Calculated properties

compound	symmetry	case	theory	result
O6 Te1 W1	R-3	(1,1) superlattice	r²SCANh	calculated band gap 3.08 eV
C1 Ge1	-	isolated sheet, parallel-stacked bilayer, C on top of C	GGA-PBEsol	electron affinity 3.04 eV